At the RPBE level, Co-doped Σ5 (210)[001] symmetric tilt grain boundary in fcc Cu (1.17 solute atoms per nm²) (remark: the same calculation in r2SCAN missed its lab check; the solute's site lies off the boundary plane) shows an energy change on moving the solute from its most stable bulk Cu site to the most stable segregation site (negative if bound) of 0.07 eV.